An N atom (in C6H20HfN3O3Zr; bonded to 2 C and Hf; accepting an H bond from O; one of 3 alike) of the adsorbed product of the step Zr-O-H* + Hf(NMe2)4 → Zr-O-Hf(NMe2)3* + HNMe2 (earlier: ZrCl4 binds at O-H and loses Cl as HCl, then H2O replaces the grafted group's Cl with OH, releasing HCl (three times)) on α-cristobalite SiO2(101) with 4.9 single silanols per nm² (coverage 0.61 per nm²) was studied in PBEsol ΔSCF on r2SCAN+rVV10 geometries (remark: not checked against measurements; the product may have lower forms), where its N 1s binding energy shift relative to N bonded to 2 C and one Hf in gas-phase TDMAH equals 0.03 eV.
A carbon–magnesium defect pair (C_{Si}–Mg_{Si}) in beta-Si3N4 (charge 0, atom: N with 1 C at 1.32 Å, 1 Si at 1.73 Å and 1 Mg at 2.00 Å, 1.3 Å from the defect) was studied in PBEsol ΔSCF on r2SCAN geometries (remark: such values missed their lab check), where its nitrogen 1s core-electron binding energy minus its value at the same site in the defect-free lattice equals -0.19 eV and its N 1s core-level binding energy shift relative to the average over N sites in the perfect crystal equals -0.09 eV.